First-principles data

| Formula | Case | Theory | Remark | Infrared band strength per cell for out-of-plane polarisation [km/mol] |
|---|---|---|---|---|
| 2×1 Si(001) surface (clean except at the reaction site) | band of the Si-H stretch of SiH bonded to three Si (one mode per cell) at the reacting site before the step H* + Cl* → HCl(g) (at neighbouring atoms of two dimers in one row (Si-H and Ge-Cl)), 2.4 nm² cell | GGA-PBEsol | not checked against measurements | 6.0 |
| α-cristobalite SiO2(101) with 4.9 NH2 per nm² | band of the Si-N stretch of NH bonded to Hf and Si (mixed with the motion of the slab's own bonds; one mode per cell) at the reacting site after the step N-H* + HfCl4 → N-HfCl3* + HCl, 1.6 nm² cell | HSE06-D3(BJ) | not checked against measurements; one of several forms of this termination; the product may have lower forms | 130 |